Q: What does HSE06 on r2SCAN geometries give for an O atom (bonded to 1 In and 3 Zn at 1.94 to 2.13 Å) in a-In-Zn-O (cation ratio In:Zn = 1:5) (non-defective cell, melt-quench realization 2) (remark: such values missed their lab check; a learned potential made the glass)?
A: The ¹⁷O quadrupole coupling C_Q (eQV_zz/h) is -1.29 MHz.

Task: estimate the r2SCAN on r2SCAN+rVV10 geometries result for a surface Ir atom (bonded to 9 Ir, and to O of the adsorbate; 0.1 Å above the adsorbate-free surface's top heavy atom) beside reacted HCHO (split into CHO (on Ir) and H (on Ir)) on bare Ir(111) (coverage 0.98 per nm²) (remark: other products may be lower).
Answer: net Bader charge of the iridium atom in the ground state 0.18 e and Bader charge on core-ionised Ir, counting the hole's positive charge 0.01 e

Task: estimate the r2SCAN+rVV10 result for Pca21 Al:HfO2 (12.5% Al on the cation sublattice, 3.12% compensating V_O on the O sublattice, dopants filling adjacent (001) cation planes in sequence) (fully relaxed Hf28Al4O62 supercell).
Answer: mean Born charge of aluminum 3.22 e, mean Born charge of hafnium 5.11 e and mean Born charge of oxygen -2.52 e

Q: What does GGA-PBEsol give for the band of the O-H stretch of hydrogen-bonded OH2 bonded to Al (the 5th highest in wavenumber of 6 such; one mode per cell) on (0001) surface of AlN with three quarters of the outermost aluminum atoms bonded to OH and the remainder to H2O (1.0 nm² per periodic cell) (remark: not checked against measurements; the slab has an unscreened polarization field)?
A: The IR band intensity per simulation cell (electric field along the surface normal) is 2.4 km/mol.

Task: estimate the rev-vdW-DF2 result for the reaction Al(Me-amd)Cl2* → Al(Me-amd)Cl* + Cl* on Al-terminated RuAl(100) (Me-amd: N,N'-dimethylacetamidinate) (remark: this method missed its lab check).
Answer: intrinsic activation energy of the surface step, from the adsorbed reactant 0.47 eV and transition-state energy relative to the gas-phase reactant -1.90 eV

Task: estimate the r2SCAN+rVV10 result for zinc blende Al0.67Sc0.33N doped with Ge on 12.5% of cation sites, charge-compensated by cation vacancies on 4.17% of cation sites (stress-free, Al24Sc16Ge6N48 SQS supercell, one configuration).
Answer: average effective coordination number of N 3.6 and average bond length of N 1.940 Å

Task: estimate the DD-r2SCAN result for a F(O) center in monoclinic hafnium oxide (on O bonded to 3 Hf at 2.08 Å on average, magnetization 0 μB per cell at charge +1 and 1 μB per cell at charge 0).
Answer: (0/+) thermodynamic transition level above the valence band edge 6.05 eV and (0/+) thermodynamic transition level below the conduction band edge 0.53 eV

Task: estimate the r2SCAN+rVV10//rev-vdW-DF2 result for Ru(10-15): CCHCHC* → 2 CHC* (remark: not checked against measurements).
Answer: reaction energy for separately adsorbed reactants and products -0.63 eV

Task: estimate the HISS result for the (V(O) + S(O)) complex in alpha-quartz silica (total magnetic moment 0 μB for q = 0 and 1 μB for q = -1) (remark: the same atoms are lower as another defect).
Answer: generalised configuration coordinate offset ΔQ between the 0 and -1 charge states 4.49 amu^½ Å and largest atom displacement on changing charge state, 0/-1 0.42 Å

Q: What does DD-PBE0 give for H_i in amorphous InGaZnO4 with a low mass density of 5.24 g/cm³ (168-atom cell, configuration 6) (remark: a learned potential made the glass; the activation energy is too high, to judge by measurements)?
A: The Em (long-range, from the deepest site), q = +1 is 1.46 eV.

Task: estimate the r2SCAN+rVV10 result for bulk FE-Hf0.5Zr0.5O2 (Pca21) (ordered alloy, at +1% biaxial strain in its (001) plane) (remark: not checked against measurements).
Answer: spontaneous polarization normal to (001) (counted from cubic fluorite) 51.4 μC/cm²

Task: estimate the r2SCAN-D4//ωB97X-D3(BJ) result for gaseous CHFI2 (name: fluorodiiodomethane) (remark: not checked against measurements).
Answer: adiabatic IP (cation undergoes rearrangement) 9.08 eV, EA_v 0.59 eV, electron affinity (adiabatic) 1.52 eV and anion vertical electron detachment energy (VEDE) 2.53 eV